First-principles data

Q: What does HISS give for interstitial H in the GeO2/Ge(110) interface region (4.8 Å into the amorphous GeO2 from interface 2, bonded to 1 O at charge +1, bonded to 1 O at charge -1) (remark: one site in one model; shallow levels aren't counted; its depth differs with its charge)?
A: The thermodynamically stable charge state across the entire band gap of Ge is 1 e.